Simulation summary

Within HSE06 hybrid DFT, orthorhombic NbGe2 (No. 62) is found to have an electronic density of states near the Fermi level (within about 0.4 eV) of 0.428 states/eV per atom. Within DFT-LDA, tetragonal GaNi9Sc2 (No. 123) (biaxial ε_∥ = +1.2%, (001) plane) is found to have an electronic density of states near the Fermi level (within about 0.4 eV) of 1.027 states/eV per atom, a spin polarization around the Fermi energy of -2.53 % and a highest spin moment of any atom of 0.047 μ_B. Within DFT (PBEsol), Co3Ni8 (C2/m) is found to have an electronic density of states near the Fermi level (within about 0.4 eV) of 1.237 states/eV per atom, a spin polarization around the Fermi energy of -70.73 % and a highest spin moment of any atom of 1.784 μ_B. Within SCAN, orthorhombic CrZrSi4C6 (No. 25) (under uniaxial strain of -2% in the [001] direction) is found to have an electronic density of states near the Fermi level (within about 0.4 eV) of 0.132 states/eV per atom, a spin polarization around the Fermi energy of 61.26 % and a highest spin moment of any atom of 2.085 μ_B. Within optPBE-vdW, BaTiRuO6 (P312) is found to have an electronic density of states near the Fermi level (within about 0.4 eV) of 0.390 states/eV per atom, a spin polarization around the Fermi energy of 67.97 % and a highest spin moment of any atom of 1.296 μ_B. Within r2SCAN meta-GGA, trigonal Sn5Ge10Pb (No. 156) (biaxial ε_∥ = +1%, (0001) plane) is found to have an electronic density of states near the Fermi level (within about 0.4 eV) of 0.100 states/eV per atom and a mean in-plane normal stress in the tension-positive convention of 1.166 GPa. trigonal Al6RhAgW4 (No. 164) was studied in DFT-LDA, where its electronic density of states near the Fermi level (within about 0.4 eV) equals 0.374 states/eV per atom. Within v2-sregTM, rhombohedral Zn2Au4ScMg (No. 160) (R3m site ordering, fraction of unlike pairs = 75%) is found to have an electronic density of states near the Fermi level (within about 0.4 eV) of 0.371 states/eV per atom. Within r2SCAN meta-GGA, trigonal Al5Ga3N7As (No. 156) is found to have an electronic density of states near the Fermi level (within about 0.4 eV) of 0.069 states/eV per atom. Sc4Mn2Fe2Si3Ge (Pm) (+1.5% biaxial strain in the (010) plane) was studied in HSE06 hybrid DFT, where its electronic density of states near the Fermi level (within about 0.4 eV) equals 0.317 states/eV per atom, its spin polarization around the Fermi energy equals -40.04 % and its highest spin moment of any atom equals 3.965 μ_B. Within AM05, tetragonal SnC9Si2 (No. 115) (uniaxially strained by +3.6% along [110], zero transverse strain) is found to have an electronic density of states near the Fermi level (within about 0.4 eV) of 0.046 states/eV per atom. rhombohedral AlMo4W2Ti (No. 160) was studied in MS-PBEl, where its electronic density of states near the Fermi level (within about 0.4 eV) equals 0.822 states/eV per atom. trigonal Al3In3P5Sb (No. 156) (biaxial ε_∥ = -3%, (10-10) plane) was studied in r2SCAN meta-GGA, where its electronic density of states near the Fermi level (within about 0.4 eV) equals 0.062 states/eV per atom, its strain energy per atom equals 19.22 meV per atom and its mean in-plane normal stress in the tension-positive convention equals -4.276 GPa. cubic Cu7ScO12 (No. 204) (in the unit cell of YCu7O12) was studied in DFT (PBEsol), where its electronic density of states near the Fermi level (within about 0.4 eV) equals 0.451 states/eV per atom. monoclinic ordered MgCo5As1.5P0.5 (No. 5) was studied in HSE06 hybrid DFT (remark: doubtful: it relaxed to a cell whose proportions differ from the given one's by over 8%), where its electronic density of states near the Fermi level (within about 0.4 eV) equals 0.183 states/eV per atom, its spin polarization around the Fermi energy equals 27.24 % and its highest spin moment of any atom equals 2.211 μ_B. Within r2SCAN meta-GGA, tetragonal Zn2Ag9Fe (No. 123) is found to have an electronic density of states near the Fermi level (within about 0.4 eV) of 0.479 states/eV per atom, a spin polarization around the Fermi energy of -39.50 % and a highest spin moment of any atom of 3.190 μ_B. orthorhombic Mn2LaSi2N (No. 65) was studied in DFT (PBEsol), where its electronic density of states near the Fermi level (within about 0.4 eV) equals 0.695 states/eV per atom and its highest spin moment of any atom equals 1.858 μ_B. Within r2SCAN meta-GGA, cubic CrNi4Se8 (No. 216) (remark: not the ground state) is found to have an electronic density of states near the Fermi level (within about 0.4 eV) of 0.545 states/eV per atom, a spin polarization around the Fermi energy of 43.78 % and a highest spin moment of any atom of 3.427 μ_B. cubic Pd3Sc (No. 221) (using the lattice parameters of CmPd3) was studied in r2SCAN meta-GGA, where its electronic density of states near the Fermi level (within about 0.4 eV) equals 0.669 states/eV per atom. Within DFT (PBEsol), tetragonal Pt10GaTiP2 (No. 139) is found to have an electronic density of states near the Fermi level (within about 0.4 eV) of 0.438 states/eV per atom. Within optB88-vdW, triclinic Ni4RuCo3Si4 (No. 2) is found to have an electronic density of states near the Fermi level (within about 0.4 eV) of 0.786 states/eV per atom. Within DFT (PBEsol), monoclinic ordered Hf0.5Zr0.5V2 (No. 8) (in the unit cell of ZrTaV4) is found to have an electronic density of states near the Fermi level (within about 0.4 eV) of 1.675 states/eV per atom. Within SCAN, orthorhombic SnHfS2Te2 (No. 74) (biaxial ε_∥ = +2.4%, (001) plane) is found to have an electronic density of states near the Fermi level (within about 0.4 eV) of 0.282 states/eV per atom. Within DFT (PBEsol), cubic InCr4Te8 (No. 216) (tetrahedral spin order) is found to have an electronic density of states near the Fermi level (within about 0.4 eV) of 0.438 states/eV per atom, a highest spin moment of any atom of 2.789 μ_B and a total energy with respect to the solution started from parallel spins of 72.68 meV per Cr atom. Al6AsS4 (Cmcm) was studied in HSE06 hybrid DFT, where its electronic density of states near the Fermi level (within about 0.4 eV) equals 0.175 states/eV per atom. Hf3TiSe8 (R-3m) was studied in DFT-LDA, where its electronic density of states near the Fermi level (within about 0.4 eV) equals 0.210 states/eV per atom. trigonal PtTi3S6Se2 (No. 156) was studied in vdW-DF-C09, where its electronic density of states near the Fermi level (within about 0.4 eV) equals 0.292 states/eV per atom. Within r2SCAN+SOC, Mo2AuSe4 (Fd-3m) (on the lattice of Cr2AuSe4) is found to have an electronic density of states near the Fermi level (within about 0.4 eV) of 0.422 states/eV per atom, a highest spin moment of any atom of 2.239 μ_B and a largest orbital moment magnitude on any atom of 0.039 μ_B. orthorhombic InCuSbSe4 (No. 74) was studied in PBEsol+D3(BJ), where its electronic density of states near the Fermi level (within about 0.4 eV) equals 0.397 states/eV per atom. Within DFT-LDA, tetragonal Co8Ru4W2MoNb (No. 107) is found to have an electronic density of states near the Fermi level (within about 0.4 eV) of 0.919 states/eV per atom. triclinic CoFeSr6C8 (No. 2) was studied in HSE06 hybrid DFT, where its electronic density of states near the Fermi level (within about 0.4 eV) equals 0.204 states/eV per atom, its spin polarization around the Fermi energy equals 5.48 % and its highest spin moment of any atom equals 2.045 μ_B. Within HSE06 hybrid DFT, tetragonal FeTiN (No. 129) (moments aligned in the same direction) is found to have an electronic density of states near the Fermi level (within about 0.4 eV) of 0.310 states/eV per atom, a spin polarization around the Fermi energy of -28.06 % and a highest spin moment of any atom of 2.840 μ_B.